AlInO$_5$P (P1, #1) / r2SCAN meta-GGA / energy of mixing ΔE$_{mix}$ (reference states: In$_2$PO$_5$ and Al$_2$PO$_5$, both in space group P-1) -25.36 meV/atom
Al$_3$InO$_{10}$P$_2$ (P1, #1) / r2SCAN meta-GGA / energy of mixing ΔE$_{mix}$ (reference states: In$_2$PO$_5$ and Al$_2$PO$_5$, both in space group P-1) -124.2 meV/atom